Relaxed structures from a DFT study of these cases:
- an O vacancy with added F near the interface of orthorhombic Hf0.5Zr0.5O2(100) on amorphous Al2O3
- an O vacancy near the interface of orthorhombic Hf0.5Zr0.5O2(100) on amorphous Al2O3

They can include metastable forms and reference structures, such as a clean host or a free molecule. Learned potentials proposed many of the starting structures, and made any amorphous part.

A periodic cell (Al54FHf25O181Zr25, charge +1), relaxed in HSE06:
286
Lattice="11.3069 0 0 0.0483 11.343 0 0 0 24.4208" pbc="T T T"
O 7.13 3.966 0.01
O 6.217 1.607 0.067
O 3.628 8.184 0.1
O 7.533 8.705 0.113
O 4.496 10.795 0.085
O 1.389 3.402 0.161
O 4.721 4.507 0.224
O 8.638 6.12 0.167
O 10.085 10.089 0.376
O 9.038 2.204 0.514
O 11.149 6.475 0.509
O 1.823 10.997 0.51
Zr 6.432 11.112 0.911
Zr 4.15 6.392 1.035
Zr 1.926 1.645 1.111
Zr 8.878 4.255 1.129
Zr 11.11 8.333 1.204
Hf 5.555 3.046 1.439
Hf 1.084 5.077 1.395
Hf 3.262 9.738 1.44
Hf 9.901 0.628 1.53
Hf 7.561 7.223 1.493
O 3.789 1.839 1.798
O 1.551 8.61 2.047
O 8.175 10.984 1.96
O 10.651 4.088 2.091
O 5.924 6.22 2.249
O 9.464 7.93 2.41
O 5.102 10.22 2.449
O 0.436 1.16 2.479
O 7.318 3.424 2.525
O 2.805 5.653 2.495
O 6.069 1.224 2.668
O 3.868 8.012 2.723
O 1.636 3.418 2.78
O 8.366 5.683 2.801
O 10.578 10.296 2.85
O 0.395 6.418 3.095
O 7.115 8.56 3.099
O 2.664 10.953 3.103
O 9.432 1.789 3.208
O 4.899 3.965 3.207
Zr 4.362 0.626 3.684
Zr 8.809 9.675 3.665
Zr 11.163 2.915 3.767
Zr 6.59 5.15 3.845
Zr 2.119 7.448 3.753
Hf 7.59 1.835 4.017
Hf 3.087 4.081 4.087
Hf 9.904 6.377 4.051
Hf 5.34 8.638 4.079
Hf 0.816 10.913 4.079
O 3.232 2.037 4.619
O 0.962 8.874 4.622
O 7.777 11.123 4.624
O 10.035 4.365 4.687
O 5.455 6.614 4.748
O 0.172 1.305 5.116
O 6.959 3.522 5.125
O 2.459 5.833 5.08
O 9.248 8.127 5.082
O 4.715 10.378 5.109
O 5.847 1.255 5.296
O 1.344 3.559 5.41
O 8.092 5.852 5.403
O 3.542 8.136 5.367
O 10.416 10.395 5.432
O 8.838 2.05 5.825
O 11.149 6.613 5.795
O 6.668 8.863 5.789
O 2.083 11.082 5.816
O 4.377 4.312 5.871
Zr 1.957 1.773 6.389
Zr 8.732 4.083 6.401
Zr 4.115 6.368 6.374
Zr 11.076 8.677 6.388
Zr 6.548 10.885 6.375
Hf 5.511 2.787 6.595
Hf 9.994 0.628 6.711
Hf 0.906 5.149 6.706
Hf 7.923 7.517 6.667
Hf 3.295 9.731 6.737
O 3.8 1.498 7.187
F 6.139 6.382 7.217
O 10.55 4.008 7.318
O 1.573 8.632 7.294
O 8.347 10.819 7.298
O 2.609 5.781 7.619
O 0.459 1.141 7.728
O 7.13 3.562 7.716
O 9.601 8.015 7.757
O 5.092 10.21 7.806
O 6.203 1.157 7.979
O 8.477 5.764 7.985
O 3.961 7.934 7.972
O 10.667 10.253 8.039
O 1.598 3.415 8.093
O 4.62 3.352 8.417
O 7.221 8.527 8.421
O 9.374 1.826 8.459
O 0.38 6.324 8.452
O 2.718 10.781 8.517
O 4.793 4.755 8.619
Zr 4.405 0.604 9.018
Zr 2.145 7.402 8.984
Zr 11.088 2.867 9.057
Zr 6.802 5.25 9.108
Zr 8.877 9.743 9.09
Hf 0.852 10.828 9.306
Hf 7.592 1.868 9.422
Hf 9.947 6.429 9.389
Hf 5.436 8.637 9.398
Hf 2.996 3.94 9.522
O 5.556 6.651 9.845
O 0.934 8.812 9.906
O 3.125 1.873 9.978
O 10.105 4.388 10.013
O 7.729 11.207 9.971
O 2.454 5.776 10.244
O 0.206 1.216 10.308
O 7.078 3.655 10.312
O 9.327 8.148 10.419
O 4.761 10.38 10.515
O 8.156 5.911 10.597
O 3.576 8.08 10.635
O 10.32 10.461 10.639
O 5.76 1.407 10.715
O 1.336 3.491 10.804
O 6.826 8.95 11.002
O 8.894 2.046 11.163
O 11.139 6.635 11.206
O 2.076 10.886 11.22
O 4.363 4.233 11.262
Zr 1.853 1.504 11.59
Zr 4.128 6.308 11.621
Zr 8.657 4.168 11.698
Zr 11.085 8.785 11.655
Zr 6.517 10.896 11.705
Hf 0.813 5.089 11.947
Hf 7.893 7.457 11.982
Hf 3.408 9.539 12.12
Hf 9.991 0.626 12.192
Hf 5.299 2.735 12.29
O 5.92 6.87 12.343
O 10.461 4.144 12.68
O 2.405 5.934 12.741
O 8.439 10.709 12.725
O 3.393 1.981 12.796
O 1.519 8.541 12.791
O 0.36 1.65 12.964
O 7.093 3.403 12.963
O 8.32 5.731 13.118
O 9.683 8.114 13.125
O 11.126 10.37 13.115
O 6.095 0.932 13.228
O 5.219 9.814 13.173
O 3.83 7.732 13.41
O 7.398 8.279 13.845
O 9.403 2.011 13.908
O 1.361 3.898 13.924
Al 5.635 7.824 13.895
O 2.877 10.453 13.898
Al 10.956 2.997 13.974
Al 2.129 7.177 14.051
Al 8.682 9.532 14.097
Al 2.874 2.922 14.216
O 4.412 3.796 14.159
Al 1.206 9.925 14.203
Al 7.899 2.759 14.38
O 0.32 6.384 14.438
Al 10.187 7.376 14.733
Al 7.683 5.774 14.764
O 5.926 6.102 14.786
Al 6.401 0.347 14.859
Al 4.211 9.967 15.02
Al 4.476 5.191 15.204
O 1.594 8.434 15.289
O 7.783 10.575 15.275
O 8.079 4.168 15.433
Al 0.962 4.989 15.412
O 2.763 5.837 15.351
O 10.045 9.073 15.395
O 6.981 1.838 15.509
O 5.267 8.544 15.488
O 2.314 2.124 15.571
O 10.797 3.897 15.598
O 0.778 10.985 15.64
O 8.936 6.624 15.736
O 5.059 11.339 15.811
Al 1.652 0.909 16.524
O 3.234 9.954 16.532
Al 11.013 9.982 16.593
Al 9.363 4.009 16.669
O 4.447 4.91 16.953
Al 6.12 8.166 16.997
Al 2.21 8.655 16.955
Al 8.207 10.323 16.973
Al 7.322 2.011 17.205
O 1.167 5.259 17.221
O 9.074 2.345 17.28
O 7.856 8.646 17.327
O 6.653 6.477 17.413
O 9.811 10.918 17.445
Al 2.924 5.68 17.484
Al 4.336 11.016 17.5
Al 8.559 6.902 17.678
O 7.298 0.317 17.762
O 0.462 1.389 17.76
O 3.094 7.399 17.771
O 0.715 9.182 17.809
O 2.787 0.65 17.864
O 6.443 3.24 17.933
Al 5.942 4.883 17.909
O 5.346 9.438 17.921
O 8.979 5.1 17.994
Al 10.103 1.214 18.212
O 10.329 7.167 18.265
Al 0.216 5.872 18.6
O 5.056 0.301 19.013
Al 1.635 1.099 19.181
O 3.101 5.361 19.298
Al 0.044 8.354 19.307
Al 6.888 0.121 19.474
O 1.216 7.018 19.486
Al 4.995 9.245 19.607
O 1.662 2.855 19.745
O 5.85 4.974 19.67
O 7.977 6.829 19.721
O 10.179 2.122 19.774
O 10.845 4.746 19.77
Al 3.057 7.263 19.758
O 3.218 9.222 19.835
O 4.989 7.506 19.865
O 8.758 0.185 20.033
Al 9.034 5.153 19.954
O 0.524 11.199 19.986
O 9.832 8.917 20.141
Al 3.041 3.893 20.236
O 4.437 2.847 20.305
O 8.111 3.715 20.313
Al 6.302 6.487 20.344
Al 4.432 1.095 20.442
O 6.797 1.646 20.369
Al 0.069 3.211 20.407
Al 6.261 3.397 20.43
O 6.415 10.027 20.357
O 2.753 0.561 20.519
Al 8.586 1.989 20.639
Al 2.052 10.255 20.745
Al 10.24 10.608 20.66
O 0.825 8.954 20.971
Al 8.904 7.712 21.139
O 9.317 6.01 21.564
O 3.038 7.184 21.797
O 2.502 4.302 21.929
O 5 0.314 21.962
O 7.748 8.727 22.043
O 0.2 2.769 22.117
O 6.417 6.286 22.081
Al 6.317 10.311 22.103
O 6.194 3.556 22.251
O 8.718 2.085 22.413
O 0.468 6.367 22.439
Al 0.271 8.124 22.402
O 2.785 10.106 22.416
O 10.285 10.574 22.411
Al 2.127 5.913 22.631
O 5.3 8.909 22.561
Al 3.596 8.562 22.791
Al 1.778 2.987 22.905
O 9.87 7.996 22.906
Al 3.639 0.151 23.098
Al 6.596 7.802 23.116
Al 7.236 2.524 23.326
Al 10.064 6.016 23.285
O 2.729 1.614 23.388
Al 10.179 2.483 23.421
Al 6.062 5.005 23.392
Al 8.851 9.592 23.398
O 7.425 10.879 23.388
O 10.05 4.242 23.777
O 0.816 8.951 23.824
Al 0.248 10.686 23.803
O 11.156 1.099 24.215
O 5.944 6.698 24.344
O 2.434 5.836 24.357

A periodic cell (Al54FHf25O181Zr25, net moment 1 μB), relaxed in HSE06:
286
Lattice="11.3069 0 0 0.0483 11.343 0 0 0 24.4208" pbc="T T T"
O 6.192 1.613 0.09
O 7.099 3.975 0.057
O 3.612 8.181 0.114
O 7.546 8.669 0.087
O 4.473 10.789 0.094
O 1.369 3.405 0.158
O 4.691 4.506 0.228
O 8.626 6.106 0.161
O 10.069 10.082 0.392
O 8.962 2.195 0.484
O 11.127 6.475 0.511
O 1.798 11.001 0.518
Zr 6.396 11.133 0.945
Zr 4.136 6.394 1.05
Zr 1.89 1.654 1.132
Zr 8.86 4.257 1.141
Zr 11.088 8.325 1.233
Hf 1.062 5.077 1.405
Hf 5.521 3.054 1.464
Hf 7.551 7.221 1.491
Hf 3.236 9.744 1.457
Hf 9.851 0.62 1.556
O 3.763 1.848 1.79
O 8.135 10.959 1.955
O 10.625 4.094 2.09
O 1.531 8.616 2.067
O 5.912 6.214 2.245
O 9.437 7.937 2.416
O 0.395 1.146 2.488
O 2.778 5.655 2.515
O 5.076 10.231 2.467
O 7.288 3.446 2.567
O 6.045 1.243 2.699
O 3.858 8.012 2.733
O 1.578 3.403 2.759
O 8.359 5.691 2.795
O 10.51 10.312 2.895
O 0.38 6.434 3.093
O 7.075 8.563 3.054
O 2.642 10.943 3.107
O 9.377 1.816 3.19
O 4.868 3.967 3.221
Zr 4.339 0.637 3.717
Zr 8.729 9.679 3.721
Zr 11.11 2.91 3.782
Zr 6.597 5.152 3.843
Zr 2.118 7.448 3.779
Hf 7.549 1.901 4.083
Hf 3.034 4.064 4.079
Hf 9.898 6.379 4.062
Hf 5.325 8.652 4.095
Hf 0.79 10.918 4.091
O 3.1 1.981 4.556
O 0.971 8.877 4.638
O 7.782 11.233 4.614
O 9.961 4.369 4.671
O 5.433 6.567 4.75
O 0.142 1.298 5.111
O 2.416 5.849 5.136
O 9.278 8.125 5.076
O 4.718 10.394 5.109
O 6.921 3.588 5.218
O 5.801 1.348 5.362
O 1.255 3.568 5.393
O 8.056 5.912 5.413
O 3.575 8.129 5.382
O 10.403 10.391 5.453
O 6.847 9.015 5.618
O 8.86 2.098 5.827
O 4.095 4.127 5.834
O 11.14 6.577 5.804
O 2.088 11.094 5.829
Zr 1.97 1.799 6.378
Zr 8.706 4.135 6.43
Zr 4.151 6.268 6.381
Zr 11.058 8.665 6.384
Zr 6.535 10.961 6.365
Hf 9.993 0.65 6.706
Hf 0.937 5.143 6.742
Hf 7.893 7.581 6.668
Hf 3.259 9.691 6.744
Hf 5.5 2.93 6.773
F 5.863 7.345 7.151
O 3.783 1.702 7.282
O 10.521 4.054 7.337
O 5.722 5.086 7.255
O 1.525 8.599 7.304
O 8.34 10.881 7.3
O 0.475 1.143 7.713
O 5.08 10.187 7.748
O 2.733 5.629 7.76
O 9.603 7.976 7.754
O 7.399 3.332 7.885
O 6.146 1.159 8.029
O 8.285 5.807 7.989
O 10.683 10.238 8.028
O 1.569 3.404 8.064
O 3.78 8.01 8.073
O 9.452 1.71 8.518
O 0.373 6.295 8.463
O 7.293 8.656 8.456
O 2.708 10.824 8.489
O 4.907 3.79 8.639
Zr 4.395 0.586 9.029
Zr 2.099 7.402 9.047
Zr 11.085 2.852 9.06
Zr 6.659 5.059 9.131
Zr 8.91 9.772 9.081
Hf 5.437 8.567 9.305
Hf 0.854 10.845 9.291
Hf 7.631 1.836 9.434
Hf 3.015 4.008 9.406
Hf 9.872 6.399 9.352
O 5.429 6.527 9.744
O 3.192 1.965 9.937
O 0.959 8.843 9.938
O 10.047 4.369 9.986
O 7.753 11.177 9.997
O 0.243 1.21 10.303
O 2.427 5.745 10.283
O 9.323 8.13 10.411
O 7.005 3.55 10.456
O 4.772 10.313 10.458
O 8.102 5.866 10.585
O 10.35 10.456 10.646
O 5.745 1.327 10.708
O 1.328 3.496 10.743
O 3.56 8.04 10.684
O 6.778 8.876 10.997
O 8.94 2.041 11.172
O 4.375 4.256 11.23
O 11.134 6.619 11.171
O 2.151 10.932 11.197
Zr 1.905 1.553 11.549
Zr 4.12 6.286 11.644
Zr 8.669 4.161 11.707
Zr 11.077 8.77 11.658
Zr 6.516 10.841 11.686
Hf 0.835 5.088 11.909
Hf 7.891 7.431 11.96
Hf 3.418 9.535 12.098
Hf 10.023 0.617 12.192
Hf 5.379 2.743 12.198
O 5.924 6.822 12.335
O 10.492 4.136 12.664
O 8.46 10.682 12.709
O 3.45 2.004 12.752
O 2.394 5.934 12.759
O 1.523 8.535 12.79
O 0.406 1.647 12.938
O 7.127 3.397 12.998
O 8.348 5.723 13.122
O 9.692 8.097 13.128
O 11.141 10.359 13.118
O 6.137 0.919 13.197
O 5.219 9.808 13.166
O 3.842 7.716 13.442
O 7.399 8.267 13.822
O 9.45 1.994 13.915
O 1.392 3.883 13.927
Al 5.647 7.795 13.894
O 2.89 10.438 13.893
Al 10.998 2.989 13.956
O 4.434 3.818 14.147
Al 2.135 7.177 14.061
Al 8.687 9.514 14.082
Al 2.922 2.912 14.191
Al 1.223 9.918 14.196
Al 7.939 2.734 14.388
O 0.328 6.381 14.461
Al 10.191 7.364 14.737
Al 6.415 0.335 14.829
Al 7.7 5.75 14.761
O 5.948 6.095 14.799
Al 4.23 9.95 15.003
Al 4.489 5.188 15.209
O 1.597 8.434 15.295
O 7.794 10.557 15.265
O 8.108 4.151 15.434
Al 0.982 4.979 15.408
O 2.772 5.835 15.37
O 10.048 9.06 15.399
O 7.013 1.809 15.502
O 2.367 2.086 15.537
O 5.297 8.537 15.487
O 10.822 3.884 15.594
O 0.791 10.977 15.639
O 8.938 6.615 15.742
O 5.081 11.323 15.797
Al 1.676 0.9 16.506
O 3.257 9.939 16.524
Al 11.029 9.968 16.587
Al 9.388 4 16.666
O 4.457 4.909 16.961
Al 6.136 8.159 16.999
Al 2.222 8.65 16.956
Al 8.224 10.314 16.962
Al 7.34 1.996 17.196
O 1.174 5.245 17.228
O 9.093 2.336 17.271
O 7.87 8.64 17.332
O 6.662 6.471 17.43
O 9.829 10.912 17.441
Al 2.93 5.674 17.483
Al 4.356 11.008 17.488
O 0.486 1.393 17.746
Al 8.568 6.891 17.68
O 7.321 0.305 17.764
O 3.095 7.392 17.782
O 0.726 9.175 17.814
O 2.799 0.634 17.855
O 6.46 3.237 17.893
Al 5.952 4.871 17.913
O 5.356 9.426 17.929
O 8.999 5.088 17.995
Al 10.128 1.211 18.19
O 10.337 7.159 18.268
Al 0.221 5.859 18.604
O 5.067 0.315 18.996
Al 1.649 1.084 19.173
O 3.105 5.349 19.304
Al 0.049 8.345 19.312
Al 6.892 0.112 19.474
O 1.217 7.006 19.496
Al 4.995 9.223 19.612
O 5.864 4.95 19.677
O 7.985 6.816 19.723
O 10.18 2.099 19.763
O 1.668 2.839 19.751
O 10.852 4.729 19.775
Al 3.057 7.249 19.767
O 3.22 9.205 19.843
O 4.992 7.486 19.872
Al 9.042 5.141 19.96
O 0.528 11.192 19.984
O 8.746 0.164 20.062
O 9.836 8.91 20.142
Al 3.041 3.885 20.247
O 4.441 2.844 20.335
O 8.12 3.702 20.317
Al 6.311 6.47 20.347
Al 4.445 1.087 20.442
O 6.794 1.641 20.364
Al 0.069 3.189 20.405
O 6.395 10.03 20.364
O 2.765 0.545 20.507
Al 6.271 3.39 20.477
Al 8.585 1.971 20.64
Al 10.242 10.6 20.669
Al 2.056 10.245 20.75
O 0.826 8.948 20.979
Al 8.909 7.707 21.147
O 9.32 5.999 21.566
O 3.037 7.177 21.809
O 2.492 4.3 21.936
O 4.992 0.31 21.97
O 7.739 8.723 22.029
O 0.193 2.755 22.117
O 6.419 6.268 22.084
Al 6.31 10.307 22.115
O 6.226 3.539 22.289
O 8.722 2.072 22.408
O 0.463 6.368 22.447
Al 0.266 8.126 22.416
O 2.781 10.101 22.421
O 10.287 10.571 22.421
Al 2.12 5.91 22.645
O 5.295 8.899 22.567
Al 3.592 8.558 22.806
Al 1.768 2.984 22.911
O 9.86 7.993 22.895
Al 3.628 0.151 23.106
Al 6.594 7.789 23.111
Al 10.056 6.008 23.292
O 2.708 1.606 23.388
Al 7.282 2.513 23.399
Al 10.169 2.474 23.424
Al 6.049 4.996 23.411
Al 8.837 9.586 23.408
O 7.411 10.871 23.406
O 10.036 4.23 23.783
O 0.8 8.948 23.842
Al 0.23 10.685 23.831
O 11.12 1.103 24.242
O 5.919 6.693 24.339
O 2.417 5.837 24.372

A periodic cell (Al54FHf25O181Zr25, net moment 1 μB), relaxed in HSE06:
286
Lattice="11.3069 0 0 0.0483 11.343 0 0 0 24.4208" pbc="T T T"
O 6.205 1.603 0.103
O 7.104 3.971 0.062
O 3.614 8.177 0.113
O 7.529 8.682 0.108
O 4.477 10.787 0.091
O 1.375 3.402 0.162
O 4.696 4.498 0.235
O 8.622 6.116 0.174
O 10.064 10.085 0.383
O 8.964 2.196 0.484
O 11.127 6.471 0.519
O 1.799 11 0.517
Zr 6.404 11.116 0.944
Zr 1.904 1.652 1.132
Zr 8.86 4.262 1.149
Zr 4.139 6.387 1.052
Zr 11.091 8.33 1.225
Hf 1.066 5.072 1.414
Hf 3.237 9.74 1.45
Hf 9.862 0.63 1.547
Hf 5.528 3.047 1.471
Hf 7.553 7.227 1.51
O 3.772 1.841 1.792
O 8.15 10.961 1.963
O 10.633 4.062 2.078
O 1.534 8.604 2.057
O 5.925 6.206 2.24
O 9.444 7.943 2.429
O 0.405 1.157 2.486
O 2.784 5.655 2.52
O 5.082 10.214 2.458
O 7.298 3.429 2.574
O 6.046 1.228 2.712
O 3.85 8.01 2.731
O 1.6 3.411 2.775
O 8.365 5.687 2.801
O 10.557 10.303 2.855
O 0.374 6.416 3.101
O 7.095 8.556 3.122
O 2.648 10.946 3.105
O 9.382 1.783 3.208
O 4.875 3.963 3.224
Zr 4.341 0.633 3.73
Zr 8.796 9.691 3.698
Zr 11.129 2.908 3.783
Zr 2.103 7.441 3.777
Zr 6.596 5.143 3.857
Hf 7.547 1.869 4.087
Hf 3.053 4.082 4.104
Hf 9.886 6.383 4.085
Hf 5.308 8.65 4.078
Hf 0.803 10.924 4.09
O 3.136 2.001 4.581
O 0.954 8.878 4.628
O 7.722 11.142 4.634
O 9.979 4.357 4.667
O 5.405 6.57 4.704
O 0.153 1.302 5.114
O 2.416 5.857 5.137
O 9.232 8.14 5.099
O 4.716 10.396 5.107
O 6.935 3.564 5.205
O 5.804 1.345 5.388
O 1.284 3.568 5.401
O 8.087 5.887 5.407
O 3.55 8.136 5.377
O 10.384 10.399 5.418
O 8.853 2.066 5.824
O 11.133 6.582 5.81
O 6.707 8.912 5.762
O 2.085 11.094 5.824
O 4.174 4.197 5.857
Zr 1.97 1.8 6.393
Zr 8.726 4.107 6.418
Zr 4.181 6.349 6.382
Zr 11.044 8.669 6.382
Zr 6.519 10.978 6.411
Hf 10 0.643 6.714
Hf 0.962 5.148 6.745
Hf 7.904 7.512 6.727
Hf 5.485 2.929 6.789
Hf 3.242 9.694 6.755
F 5.96 5.225 7.056
O 5.847 7.501 7.139
O 3.791 1.698 7.282
O 10.54 4.029 7.326
O 1.5 8.605 7.302
O 8.342 10.875 7.303
O 0.477 1.145 7.717
O 2.756 5.653 7.736
O 9.639 7.953 7.787
O 5.07 10.191 7.757
O 7.363 3.333 7.855
O 6.157 1.134 8.037
O 8.312 5.77 8.002
O 10.688 10.245 8.012
O 1.599 3.402 8.058
O 3.725 8.035 8.082
O 9.45 1.724 8.513
O 0.381 6.255 8.471
O 7.362 8.648 8.508
O 2.703 10.833 8.485
O 4.914 3.761 8.644
Zr 4.401 0.574 9.051
Zr 11.116 2.851 9.06
Zr 6.649 5.003 9.111
Zr 2.089 7.37 9.062
Zr 8.937 9.765 9.096
Hf 5.461 8.523 9.224
Hf 0.861 10.826 9.299
Hf 7.642 1.812 9.437
Hf 3.084 3.961 9.4
Hf 9.882 6.386 9.368
O 5.42 6.488 9.647
O 0.948 8.824 9.936
O 3.177 1.927 9.951
O 10.058 4.354 9.997
O 7.763 11.165 10.007
O 0.238 1.192 10.299
O 2.451 5.704 10.274
O 7.029 3.53 10.437
O 9.33 8.113 10.436
O 4.764 10.299 10.453
O 8.082 5.844 10.572
O 5.745 1.313 10.713
O 1.323 3.463 10.743
O 3.557 8.005 10.682
O 10.355 10.441 10.654
O 6.764 8.852 10.991
O 8.936 2.019 11.18
O 4.389 4.231 11.249
O 11.15 6.599 11.169
O 2.138 10.905 11.198
Zr 1.889 1.528 11.557
Zr 4.097 6.26 11.647
Zr 8.666 4.145 11.703
Zr 11.075 8.75 11.668
Zr 6.506 10.807 11.677
Hf 0.832 5.051 11.9
Hf 7.878 7.413 11.949
Hf 3.419 9.508 12.084
Hf 10.011 0.596 12.203
Hf 5.363 2.708 12.22
O 5.911 6.8 12.311
O 10.485 4.118 12.67
O 8.456 10.655 12.712
O 3.436 1.979 12.764
O 2.382 5.907 12.759
O 1.521 8.511 12.791
O 0.394 1.625 12.947
O 7.12 3.371 12.992
O 8.339 5.702 13.114
O 9.689 8.073 13.136
O 11.138 10.337 13.126
O 6.124 0.885 13.198
O 5.215 9.771 13.162
O 3.834 7.683 13.438
O 7.392 8.238 13.817
O 9.442 1.974 13.923
O 1.384 3.862 13.931
Al 5.638 7.776 13.881
O 2.891 10.415 13.885
Al 10.989 2.971 13.962
Al 2.126 7.155 14.061
Al 8.68 9.487 14.082
Al 2.912 2.892 14.2
O 4.429 3.789 14.158
Al 1.226 9.899 14.196
Al 7.933 2.72 14.387
O 0.326 6.365 14.473
Al 10.19 7.346 14.742
Al 6.414 0.313 14.83
Al 7.695 5.736 14.754
O 5.941 6.074 14.788
Al 4.227 9.931 14.999
Al 4.487 5.168 15.209
O 1.597 8.416 15.296
O 7.79 10.533 15.265
O 8.101 4.136 15.433
Al 0.977 4.959 15.413
O 2.768 5.812 15.371
O 10.042 9.041 15.406
O 7.008 1.79 15.5
O 2.36 2.072 15.55
O 5.29 8.514 15.482
O 10.816 3.867 15.599
O 0.791 10.959 15.639
O 8.932 6.597 15.741
O 5.079 11.303 15.796
Al 1.671 0.882 16.512
O 3.254 9.925 16.522
Al 11.025 9.953 16.587
Al 9.38 3.986 16.669
O 4.456 4.896 16.962
Al 6.131 8.144 16.995
Al 2.22 8.637 16.956
Al 8.223 10.297 16.961
Al 7.336 1.981 17.194
O 1.172 5.229 17.232
O 9.088 2.321 17.276
O 7.865 8.624 17.333
O 6.659 6.456 17.428
O 9.826 10.897 17.442
Al 2.928 5.661 17.481
Al 4.353 10.992 17.486
Al 8.564 6.877 17.677
O 7.317 0.289 17.761
O 0.481 1.377 17.75
O 3.093 7.38 17.782
O 0.723 9.162 17.814
O 2.795 0.616 17.859
O 6.458 3.222 17.892
Al 5.951 4.857 17.915
O 5.353 9.411 17.927
O 8.995 5.076 17.998
Al 10.122 1.196 18.197
O 10.333 7.147 18.27
Al 0.219 5.849 18.604
O 5.066 0.3 18.996
Al 1.647 1.075 19.175
O 3.106 5.34 19.305
Al 0.047 8.334 19.312
Al 6.893 0.102 19.472
O 1.215 6.996 19.497
Al 4.997 9.213 19.611
O 5.864 4.938 19.68
O 7.982 6.806 19.728
O 10.182 2.094 19.767
O 1.669 2.831 19.753
O 10.85 4.724 19.779
Al 3.056 7.238 19.765
O 3.222 9.196 19.844
O 4.992 7.475 19.873
Al 9.04 5.135 19.964
O 0.528 11.182 19.985
O 8.752 0.159 20.051
O 9.834 8.9 20.145
Al 3.042 3.877 20.249
O 4.442 2.834 20.338
O 8.12 3.696 20.323
Al 4.443 1.077 20.439
O 6.796 1.631 20.364
Al 0.07 3.184 20.407
Al 6.308 6.458 20.35
O 6.401 10.018 20.363
O 2.764 0.537 20.509
Al 6.271 3.379 20.485
Al 8.587 1.965 20.642
Al 2.057 10.236 20.749
Al 10.243 10.592 20.665
O 0.825 8.939 20.978
Al 8.904 7.699 21.148
O 9.321 5.996 21.571
O 3.037 7.17 21.811
O 2.495 4.296 21.938
O 4.993 0.302 21.968
O 7.74 8.714 22.041
O 0.195 2.759 22.12
O 6.419 6.261 22.087
Al 6.309 10.302 22.114
O 6.228 3.528 22.297
O 8.726 2.067 22.41
Al 0.264 8.122 22.417
O 2.782 10.094 22.421
O 10.287 10.566 22.417
O 0.463 6.365 22.454
Al 2.121 5.905 22.649
O 5.295 8.894 22.565
Al 3.593 8.551 22.804
Al 1.771 2.981 22.914
O 9.86 7.989 22.906
Al 3.629 0.145 23.103
Al 6.591 7.784 23.119
Al 10.056 6.01 23.299
O 2.712 1.603 23.387
Al 7.29 2.506 23.408
Al 10.171 2.479 23.423
Al 6.052 4.989 23.416
Al 8.836 9.585 23.409
O 7.412 10.869 23.401
O 10.03 4.234 23.785
O 0.8 8.95 23.839
Al 0.229 10.686 23.824
O 11.123 1.103 24.236
O 5.917 6.689 24.34
O 2.419 5.832 24.376
